Calculated properties

At the SevenNet-0 (machine-learned potential) level, Y₄P₃Se (I4/mmm) shows a bulk modulus of 86 GPa.
According to r²SCAN+D3(BJ), Sr2K2AsPO8 (Amm2) has a mean electron effective mass of 0.51 m_e.